Calculated properties

Pb2SbAs3O12 (space group P312) by SevenNet-l3i5 (machine-learned potential) → bulk elastic modulus 103 GPa
TaNb2MoAs8 (space group Cm) by PET-OMAD-S (machine-learned potential) → bulk elastic modulus 132 GPa
BaSrZrTiO6 (space group Pmm2) by MACE-MPA-0 (machine-learned potential) → bulk elastic modulus 126 GPa
CdMg3STe3 (space group Pmm2) by r²SCAN+D4 → bulk elastic modulus 43 GPa
ordered TiSi0.5Ge0.5 (space group Pmmm) by MACE-MPA-0 (machine-learned potential) → bulk elastic modulus 114 GPa
ordered Hf2TiSi0.5Ge0.5O8 (space group Pmmm) by MACE-MPA-0 (machine-learned potential) → bulk elastic modulus 208 GPa
ordered Si0.625Ge0.375 (space group P-43m) by r2SCAN → bulk elastic modulus 87 GPa
WMoIrCo5 (space group Amm2) by PET-OMat-S (machine-learned potential) → bulk elastic modulus 255 GPa
LaBiFe2O6 (space group R3) by PET-OMat-S (machine-learned potential) → bulk elastic modulus 120 GPa
Mg8LaPr3 (space group P-4m2) by PET-OMat-S (machine-learned potential) → bulk elastic modulus 36 GPa
potassium bismuthate (space group R-3) by MACE-MPA-0 (machine-learned potential) → bulk elastic modulus 45 GPa
ordered Mg0.5Cd0.5O (space group P4/mmm) by SevenNet-l3i5 (machine-learned potential) → bulk elastic modulus 139 GPa
RhCo (space group P-6m2) by PET-OMat-S (machine-learned potential) → bulk elastic modulus 140 GPa
Hf2ZrS2Se4 (space group P3m1) by PET-OMat-S+D3(BJ) (machine-learned potential) → bulk elastic modulus 41 GPa
HfGe2SiO8 (space group Cmmm) by PBEsol → bulk elastic modulus 236 GPa
HfNiSi2 (space group Pmn2_1) by MACE-MPA-0 (machine-learned potential) → bulk elastic modulus 154 GPa
HfNbN2 (space group P-6m2) by PET-OMat-S (machine-learned potential) → bulk elastic modulus 288 GPa
ordered Cd0.25Hg0.25Zn0.5S (space group R3m) by MACE-MPA-0 (machine-learned potential) → bulk elastic modulus 57 GPa
ordered Al0.5In0.25Ga0.25Te0.75Se0.25 (space group Immm) by SevenNet-l3i5 (machine-learned potential) → bulk elastic modulus 41 GPa
ZnSiN2 (space group P3m1) by PBEsol → bulk elastic modulus 184 GPa
SrInAs (space group P3m1) by SevenNet-l3i5 (machine-learned potential) → bulk elastic modulus 30 GPa
cubic niobium monocarbide by PET-OMat-S (machine-learned potential) → bulk elastic modulus 284 GPa [experiment: bulk modulus 296 GPa]
Ga2Al2SiO8 (space group C2/m) by MACE-MPA-0 (machine-learned potential) → bulk elastic modulus 173 GPa
Ta6CN2 (space group P312) by PBE → bulk elastic modulus 280 GPa
Ti2SO3 (space group Amm2) by SevenNet-l3i5 (machine-learned potential) → bulk elastic modulus 141 GPa
B8As4Bi3Sb (space group I-4m2) by PET-OMat-S (machine-learned potential) → bulk elastic modulus 101 GPa
ordered Cd0.6Hg0.4Te (space group R3m) by PBE+D4 → bulk elastic modulus 40 GPa
Ca4F6BrCl (space group Pm) by PET-MAD-S 1.6 (machine-learned potential) → bulk elastic modulus 45 GPa
Au4Ag (space group R-3m) by PBEsol → bulk elastic modulus 164 GPa
CsSnI2Cl (space group P4/mmm) by PBEsol → bulk elastic modulus 20 GPa
AgAu (space group P4/mmm) by PBE → bulk elastic modulus 116 GPa
TiSnS2Se2 (space group P3m1) by PBE+D3(BJ) → bulk elastic modulus 37 GPa